Simulation summary

Q: What does HSE06 hybrid DFT give for Cs2BiNpO6 (Fm-3m)?
A: The calculated E$_g$^dir is 2.55 eV.

Q: What does HSE06 hybrid DFT give for tetragonal MoCuKS$_4$ (P4/nbm)?
A: The calculated energy gap is 1.49 eV.

Task: estimate the r2SCAN meta-GGA result for cubic Ge (F$\bar{4}$3m).
Answer: net spin moment 0.00 Bohr magnetons per atom

Task: estimate the r2SCAN meta-GGA result for LuCo2Ge2 (I4/mmm).
Answer: net spin moment 0.00 Bohr magnetons per atom

Task: estimate the r2SCAN+rVV10 result for monoclinic PbGeS$_3$ (P2$_1$/c).
Answer: crystallographic density D$_x$ 5.02 g/cc, energy relative to competing phases -14 meV atom⁻¹ and cohesive energy of the solid 3.82 eV atom⁻¹
Experimentally, it has a density of 5.05 g/cm³ (monoclinic).

Task: estimate the r2SCAN meta-GGA result for Li2MgTiO4 (P4/nmm).
Answer: crystallographic density D$_x$ 3.54 g/cc, energy relative to competing phases 24 meV atom⁻¹ and cohesive energy of the solid 5.49 eV atom⁻¹

Task: estimate the r2SCAN meta-GGA result for Na2NbSbO6 (R3).
Answer: average volume per atom 12.9 Å3/atom

Q: What does r2SCAN meta-GGA give for monoclinic ZrCaF$_6$ (P2$_1$/m)?
A: The average volume per atom is 12.0 Å3/atom.

Q: What does HSE06 hybrid DFT give for triclinic (C$_3$H$_3$N$_3$)$_2$(I$_2$) (P$\bar{1}$)?
A: The calculated energy gap is 3.45 eV.

Q: What does r2SCAN+U give for trigonal Fe$_2$YCs$_3$O$_6$ (P$\bar{3}$m1)?
A: The net spin moment is 0.00 Bohr magnetons per atom.

Task: estimate the PBE0 result for orthorhombic CoIBr (I2$_1$2$_1$2$_1$).
Answer: net spin moment 0.00 Bohr magnetons per atom

Q: What does r2SCAN meta-GGA give for CsRbO (P2/m)?
A: The average volume per atom is 32.0 Å3/atom.